At the r2SCAN with half a core hole level, an O atom (neighbours Ga at 1.85 Å (which has 4 O), Zn at 2.05 Å (5 O), In at 2.16 Å (5 O), Zn at 2.23 Å (4 O)) in amorphous InGaZnO4 (defect-free, quenched sample 4, 1 eV broadening, energy scale calibrated to ZnO's measured peak) (remark: such values missed their lab check; a learned potential made the glass) shows an O K-edge absorption onset at a cross section of 0.25 Mb of 532.17 eV, a center of mass of the O K-edge XAS spectrum between 528 and 548 eV of 538.58 eV, an energy of the 1st of 2 peaks in the oxygen K-edge X-ray absorption spectrum of 535.3 eV and a position of the 2nd of 2 oxygen K-edge absorption peaks of 542.5 eV. According to r2SCAN with a full core hole, an O atom (neighbours Zn at 1.91 Å (which has 4 O), In at 2.12 Å (6 O), In at 2.22 Å (6 O), In at 2.51 Å (6 O)) in a-InGaZnO (In:Ga:Zn = 5:1:6) (quenched structure 3 without defects, reorganized into a lower-energy form, spectrum broadened by 1 eV, energy scale aligned using the measured ZnO peak) (remark: such values missed their lab check; a learned potential made the glass) has an O K-edge absorption onset at a cross section of 0.25 Mb of 531.69 eV, a center of mass of the O K-edge XAS spectrum between 528 and 548 eV of 538.13 eV, an energy of the 1st of 4 peaks in the oxygen K-edge X-ray absorption spectrum of 533.4 eV, a position of the 2nd of 4 oxygen K-edge absorption peaks of 537.5 eV, an O K-edge XAS peak energy E_peak (3rd of 4) of 539.0 eV and a 4th peak energy in O K-XANES (of 4 peaks) of 545.3 eV. According to r2SCAN with a full core hole, an O atom (neighbours Ga at 1.85 Å (which has 4 O), In at 2.14 Å (4 O), Zn at 2.14 Å (4 O), Zn at 2.16 Å (5 O); 2.4 Å from the defect) at an O vacancy (charge +2; the missing O was bonded to 1 In, 1 Ga and 2 Zn; nearest metals In at 2.4 Å, Zn at 2.5 Å, Zn at 2.8 Å, Ga at 3.0 Å and Ga at 3.3 Å) in a-InGaZnO (In:Ga:Zn = 1:3:2) (smeared by 1 eV, energy axis anchored to the peak position measured for ZnO) (remark: such values missed their lab check; a learned potential made the glass) has an O K-edge absorption onset at a cross section of 0.25 Mb of 532.29 eV, a center of mass of the O K-edge XAS spectrum between 528 and 548 eV of 538.34 eV, an energy of the 1st of 4 peaks in the oxygen K-edge X-ray absorption spectrum of 534.1 eV, a position of the 2nd of 4 oxygen K-edge absorption peaks of 536.3 eV, an O K-edge XAS peak energy E_peak (3rd of 4) of 543.4 eV and a 4th peak energy in O K-XANES (of 4 peaks) of 546.8 eV. At the r2SCAN with half a core hole level, an O atom (neighbours Zn at 1.94 Å (which has 4 O), Zn at 1.94 Å (4 O), Zn at 2.00 Å (4 O), In at 2.25 Å (5 O)) in a-InGaZnO (In:Ga:Zn = 1:1:2) (quenched structure 1, no defects, broadening of 1 eV, energy axis shifted so the ZnO peak matches experiment) (remark: such values missed their lab check; a learned potential made the glass) shows an O K-edge absorption onset at a cross section of 0.25 Mb of 531.73 eV, a center of mass of the O K-edge XAS spectrum between 528 and 548 eV of 539.00 eV, an energy of the 1st of 5 peaks in the oxygen K-edge X-ray absorption spectrum of 534.3 eV, a position of the 2nd of 5 oxygen K-edge absorption peaks of 536.6 eV, an O K-edge XAS peak energy E_peak (3rd of 5) of 538.6 eV and a 4th peak energy in O K-XANES (of 5 peaks) of 544.1 eV. At the LAK with a full core hole on r2SCAN geometries level, an O atom (neighbours Ga at 1.85 Å (which has 4 O), Ga at 1.88 Å (4 O), Ga at 1.92 Å (4 O); 2.38 Å from the defect) at an O vacancy (charge +2; the missing O was bonded to 3 Ga; nearest metals Ga at 2.4 Å, Ga at 2.4 Å, Ga at 3.0 Å, Ga at 3.2 Å and Ga at 3.5 Å) in amorphous Ga2O3 (smeared by 1 eV, energy axis anchored to the peak position measured for ZnO) (remark: such values missed their lab check; a learned potential made the glass; includes a lasting rearrangement of the glass) shows an O K-edge absorption onset at a cross section of 0.25 Mb of 532.87 eV, a center of mass of the O K-edge XAS spectrum between 528 and 548 eV of 538.82 eV, an energy of the 1st of 3 peaks in the oxygen K-edge X-ray absorption spectrum of 535.0 eV, a position of the 2nd of 3 oxygen K-edge absorption peaks of 539.0 eV and an O K-edge XAS peak energy E_peak (3rd of 3) of 545.0 eV. According to LAK with a full core hole on r2SCAN geometries, an O atom (neighbours Ga at 1.82 Å (which has 4 O), Zn at 1.88 Å (4 O), In at 2.13 Å (6 O)) in amorphous In-Ga-Zn oxide (In:Ga:Zn = 2:1:2) (defect-free, quenched sample 2, 1 eV broadening, energy scale calibrated to ZnO's measured peak) (remark: such values missed their lab check; a learned potential made the glass) has an O K-edge absorption onset at a cross section of 0.25 Mb of 532.30 eV, a center of mass of the O K-edge XAS spectrum between 528 and 548 eV of 538.63 eV, an energy of the 1st of 2 peaks in the oxygen K-edge X-ray absorption spectrum of 534.3 eV and a position of the 2nd of 2 oxygen K-edge absorption peaks of 536.7 eV. According to r2SCAN with a full core hole, an O atom (of a hydroxyl; neighbours Zn at 2.04 Å (which has 4 O), In at 2.14 Å (6 O), Ga at 2.18 Å (5 O); H at 1.022 Å; 1.02 Å from the defect) at interstitial H (charge +1; as a hydroxyl; nearest metals Zn at 2.4 Å, Ga at 2.5 Å, In at 2.6 Å, In at 2.7 Å and In at 2.7 Å) in a-InGaZnO (In:Ga:Zn = 2:1:1) (smeared by 1 eV, energy axis anchored to the peak position measured for ZnO) (remark: such values missed their lab check; a learned potential made the glass) has an O K-edge absorption onset at a cross section of 0.25 Mb of 533.23 eV, a center of mass of the O K-edge XAS spectrum between 528 and 548 eV of 539.51 eV, an energy of the 1st of 2 peaks in the oxygen K-edge X-ray absorption spectrum of 535.8 eV and a position of the 2nd of 2 oxygen K-edge absorption peaks of 540.4 eV. At the r2SCAN with a full core hole level, an O atom (neighbours In at 2.10 Å (which has 5 O), In at 2.15 Å (6 O), In at 2.19 Å (5 O), In at 2.32 Å (6 O)) in amorphous In-Ga-Zn oxide (In:Ga:Zn = 10:1:1) (defect-free, quenched sample 2, 1 eV broadening, energy scale calibrated to ZnO's measured peak) (remark: such values missed their lab check; a learned potential made the glass) shows an O K-edge absorption onset at a cross section of 0.25 Mb of 531.82 eV, a center of mass of the O K-edge XAS spectrum between 528 and 548 eV of 538.43 eV, an energy of the 1st of 3 peaks in the oxygen K-edge X-ray absorption spectrum of 533.5 eV, a position of the 2nd of 3 oxygen K-edge absorption peaks of 537.1 eV and an O K-edge XAS peak energy E_peak (3rd of 3) of 546.5 eV.